Simulation summary

r²SCAN run on cubic potassium zinc antimonide (KZnSb) [P2_13, no. 198] finished: net magnetic moment μ = 0.00 μB/atom
r²SCAN run on cubic sodium thallium scandium fluoride (NaTl2ScF6) [Fm-3m, no. 225] finished: net magnetic moment μ = 0.00 μB/atom